NiAs-type nickel bismuthide (P6_3/mmc, no. 194), (11-20) single crystal, transport along [0001], fully diffuse surface scattering (p = 0) by r²SCAN + a Boltzmann size-effect model (remark: not checked against measurements; its bulk resistivity comes from a calculation that missed its lab check) -> ρ(295 K) of a square wire, w = h = 5 nm 39.8 micro-ohm cm, ρ(295 K) of a square wire, w = h = 10 nm 26.1 micro-ohm cm, ρ(295 K) of a square wire, w = h = 20 nm 18.9 micro-ohm cm